Calculated properties

At the MACE-MPA-0 (machine-learned potential) level, TiAu2 in I4/mmm ((100) in-plane biaxial strain of +1.2%) shows an energy relative to the unstrained cell of 2.868 meV/atom and a mean in-plane stress, positive in tension of 2.169 GPa.
At the PET-OMat-S+D3(BJ) (machine-learned potential) level, Bi2S2Se in R-3m (under uniaxial strain of +1.6% in the [1-100] direction) shows an energy relative to the unstrained cell of 1.165 meV/atom and a uniaxial stress, positive in tension of 0.886 GPa.
According to MACE-MPA-0 (machine-learned potential), Sc3Hf2AlRh6 in Immm ((010) in-plane biaxial strain of -1.2%) has an energy relative to the unstrained cell of 2.397 meV/atom and a mean in-plane stress, positive in tension of -1.913 GPa.
At the rigid-ion Morse (force field) level, nickel(II) orthosilicate spinel (+1.6% biaxial strain parallel to (110), zero out-of-plane strain) shows an energy relative to the unstrained cell of 6.852 meV/atom and a mean in-plane stress, positive in tension of 6.956 GPa.
At the SevenNet-l3i5 (machine-learned potential) level, palladium ditelluride in P-3m1 (under uniaxial strain of +2% in the [11-20] direction) shows an energy relative to the unstrained cell of 1.376 meV/atom and a uniaxial stress, positive in tension of 0.900 GPa.
According to MACE-MPA-0 (machine-learned potential), 2H-barium nickelate ((10-10) in-plane biaxial strain of +1.5%) has an energy relative to the unstrained cell of 4.224 meV/atom and a mean in-plane stress, positive in tension of 3.254 GPa.
At the SevenNet-l3i5 (machine-learned potential) level, Al2BP3 in P3m1 ((0001) in-plane biaxial strain of -0.5%) shows an energy relative to the unstrained cell of 0.397 meV/atom and a mean in-plane stress, positive in tension of -0.739 GPa.
According to r2SCAN+rVV10, NaLuO2 in P63/mmc (under uniaxial strain of +2% in the [1-100] direction) has an energy relative to the unstrained cell of 3.790 meV/atom and a uniaxial stress, positive in tension of 4.617 GPa.
According to rigid-ion Morse (force field), strontium scandate in Ama2 ((010) in-plane biaxial strain of -0.5%) has an energy relative to the unstrained cell of 0.224 meV/atom and a mean in-plane stress, positive in tension of -0.395 GPa.
At the r2SCAN level, CsRb2At3 in P-3m1 ((0001) in-plane biaxial strain of -0.5%) shows an energy relative to the unstrained cell of 0.097 meV/atom and a mean in-plane stress, positive in tension of -0.054 GPa.
At the r2SCAN level, LaAgOSe in P4/nmm ([001] axis strained by +2%, remaining dimensions unchanged) shows an energy relative to the unstrained cell of 2.150 meV/atom and a uniaxial stress, positive in tension of 1.695 GPa.
At the LDA level, Pb2SnSTe2 in P3m1 ((0001) in-plane biaxial strain of -1.6%) shows an energy relative to the unstrained cell of 3.675 meV/atom and a mean in-plane stress, positive in tension of -1.226 GPa.
At the LDA level, Mg2Sn2Se3Te in Cm (-3% biaxial strain in the (100) plane, other dimensions held) shows an energy relative to the unstrained cell of 18.35 meV/atom and a mean in-plane stress, positive in tension of -4.271 GPa.
At the PET-OMAD-S (machine-learned potential) level, Pb7Sn3 in C2/m (-1% biaxial strain in the (001) plane) shows an energy relative to the unstrained cell of 0.785 meV/atom and a mean in-plane stress, positive in tension of -0.432 GPa.
According to PBEsol, Ga2AlP2As in P3m1 (+3.6% biaxial strain parallel to (0001), zero out-of-plane strain) has an energy relative to the unstrained cell of 29.92 meV/atom and a mean in-plane stress, positive in tension of 6.041 GPa.
At the MACE-MPA-0 (machine-learned potential) level, In2Ti2O7 in C2/m ((001) in-plane biaxial strain of -3%) shows an energy relative to the unstrained cell of 16.53 meV/atom and a mean in-plane stress, positive in tension of -6.349 GPa.
According to PBEsol, Ba6Se3TeS2 in C2/m (-3% biaxial strain in the (001) plane) has an energy relative to the unstrained cell of 17.08 meV/atom and a mean in-plane stress, positive in tension of -2.720 GPa.
At the SevenNet-0 (machine-learned potential) level, K3InI4 in I4/mmm (under uniaxial strain of +3% in the [100] direction) shows an energy relative to the unstrained cell of 2.799 meV/atom and a uniaxial stress, positive in tension of 0.610 GPa.
At the SCAN+rVV10 level, Ga2At3 in I41/amd ((110) in-plane biaxial strain of +0.75%) shows an energy relative to the unstrained cell of 0.082 meV/atom and a mean in-plane stress, positive in tension of 0.231 GPa.
At the r2SCAN+rVV10 level, Sc2PbTiO6 in R3 (+3.6% biaxial strain in the (0001) plane, other dimensions held) shows an energy relative to the unstrained cell of 39.28 meV/atom and a mean in-plane stress, positive in tension of 13.13 GPa.
According to PBEsol, In7P6Sb in R3m (+1.5% shear strain between [1-100] and [11-20]) has an energy relative to the unstrained cell of 0.443 meV/atom and a shear stress of 0.422 GPa.
At the PBEsol level, BaAg2SnS2Se2 in C2 ((001) in-plane biaxial strain of -1%) shows an energy relative to the unstrained cell of 0.800 meV/atom and a mean in-plane stress, positive in tension of -0.504 GPa.
At the PBEsol level, Sc2AlN3 in I4/mmm ([001] axis strained by +2.25%, remaining dimensions unchanged) shows an energy relative to the unstrained cell of 5.873 meV/atom and a uniaxial stress, positive in tension of 7.978 GPa.
At the PET-OMat-S+D3(BJ) (machine-learned potential) level, gallium(II) sulfide in R-3m (+0.75% [11-20]/[0001] shear strain) shows an energy relative to the unstrained cell of 0.047 meV/atom and a shear stress of 0.081 GPa.
According to GFN1-xTB (tight binding), Sn3Si2Ge in Imm2 (-1.5% biaxial strain in the (001) plane, other dimensions held) has an energy relative to the unstrained cell of 5.880 meV/atom and a mean in-plane stress, positive in tension of -2.340 GPa.
According to MACE-MPA-0+D3(BJ) (machine-learned potential), In2AlBAs4 in Amm2 ((001) in-plane biaxial strain of +1.5%) has an energy relative to the unstrained cell of 2.342 meV/atom and a mean in-plane stress, positive in tension of 1.096 GPa.
According to PBEsol, chalcopyrite AgAlS2 in I-42d (+1.2% biaxial strain in the (001) plane) has an energy relative to the unstrained cell of 1.165 meV/atom and a mean in-plane stress, positive in tension of 0.766 GPa.
At the SevenNet-0 (machine-learned potential) level, MgCdSe2 in R3m (-2.4% uniaxial strain along [0001]) shows an energy relative to the unstrained cell of 2.732 meV/atom and a uniaxial stress, positive in tension of -1.213 GPa.
At the MACE-MPA-0+D3(BJ) (machine-learned potential) level, Ge3N4 in P31c (-2.4% uniaxial strain along [11-20]) shows an energy relative to the unstrained cell of 4.580 meV/atom and a uniaxial stress, positive in tension of -4.824 GPa.
According to SevenNet-l3i5+D3(BJ) (machine-learned potential), 1T-platinum(IV) sulfide (+2.25% [1-100]/[0001] shear strain) has an energy relative to the unstrained cell of 0.798 meV/atom and a shear stress of 0.628 GPa.
At the LDA level, K3InBr4 in I4/mmm (+3.6% biaxial strain parallel to (001), zero out-of-plane strain) shows an energy relative to the unstrained cell of 13.61 meV/atom and a mean in-plane stress, positive in tension of 1.656 GPa.
According to PBEsol, RhGaS in Pmn21 (under uniaxial strain of -2% in the [010] direction) has an energy relative to the unstrained cell of 3.548 meV/atom and a uniaxial stress, positive in tension of -3.550 GPa.